{"compound": "amorphous Al₂O₃ surface with F at an areal density of 7.2 atoms/nm²", "system": "Al atom (bonded to 2 C, and to F of the surface) of intact adsorbed AlMe3, adsorbed at a surface density of 0.90 × 10¹⁴ per cm²", "method": "PBEsol ΔSCF on r2SCAN+rVV10 geometries", "remark": "its lab check passed, but had no case like this; one small patch, and a learned potential made the glass; the surface is metastable, as it has a lower form; partly dissociated, with a bond stretched by over 18%; at best metastable, as a reacted form is lower; a bond of the surface opens", "Al 2p3/2 BE shift from the substrate signal [eV]": -0.41}